DFT results

Calculations on interstitial As in YAG (Y₃Al₅O₁₂) [Ia-3d, #230] with r2SCAN (remark: the guest may have taken a host atom's site; this charge state isn't settled) yield a closest arsenic–aluminum distance, charge state -3 of 2.27 Å.